Computed values

vdW-DF-cx predicts that zirconium nitride (ZrN) (I4/mmm) has a density of electronic states g(E) within roughly 0.4 eV on either side of the Fermi level of 0.334 states/eV per atom.

r2SCAN meta-GGA predicts that a neutral N interstitial in Zr6CN5 (P2/m) (24-atom cell) has a density of electronic states g(E) within roughly 0.4 eV on either side of the Fermi level of 0.251 states/eV per atom.

DFT (PBEsol) gives a Ga-for-Al substitution (6-fold site) in Al₃S₄ (I4₁/amd) (1 in 12) a density of electronic states g(E) within roughly 0.4 eV on either side of the Fermi level of 0.203 states/eV per atom.

PBE+D3(BJ) predicts that a neutral S vacancy in CuC₂N₂S₂ (P1̄) (28-atom cell) has a density of electronic states g(E) within roughly 0.4 eV on either side of the Fermi level of 0.302 states/eV per atom.

PBE+D3 gives Ag₃In (C2/m) a density of electronic states g(E) within roughly 0.4 eV on either side of the Fermi level of 0.279 states/eV per atom.

LAK gives a Ta-for-Hf substitution (site 1 of 2) in Hf₃W₃C₅ (Cm) (11.1% Ta) a density of electronic states g(E) within roughly 0.4 eV on either side of the Fermi level of 0.341 states/eV per atom.

MS2 gives Ti₂GaAs₃ (P6̄m2) a density of electronic states g(E) within roughly 0.4 eV on either side of the Fermi level of 0.565 states/eV per atom.

DFT (PBEsol) predicts that a Zn-for-Si substitution in Pd₂GeSi (P2₁/m) (12.5% Zn) has a density of electronic states g(E) within roughly 0.4 eV on either side of the Fermi level of 0.259 states/eV per atom.

DFT (PBEsol) predicts that a Pb-for-Ta substitution in ScTaC₂ (R3̄m) (1 in 7) has a density of electronic states g(E) within roughly 0.4 eV on either side of the Fermi level of 0.243 states/eV per atom.

DFT (PBE) predicts that neutral antisite Co on the Si sublattice in dicobalt silicide (Co₂Si) (Pnma) (24-atom cell) has a density of electronic states g(E) within roughly 0.4 eV on either side of the Fermi level of 0.950 states/eV per atom, a near-EF spin polarization of -21.93 %, a net magnetic moment of the simulation cell (spin only) of 11.56 μB and a max. atomic spin moment ms of 1.823 μB.

DFT-LDA gives Bi substituting for Hf in WHfS2Se2 (P3m1) (1 in 4) a density of electronic states g(E) within roughly 0.4 eV on either side of the Fermi level of 0.228 states/eV per atom.

optB88-vdW predicts that neutral antisite Ti on the Li sublattice in LiTi₃S₆ (P3̄m1) (40-atom cell) has a density of electronic states g(E) within roughly 0.4 eV on either side of the Fermi level of 0.471 states/eV per atom.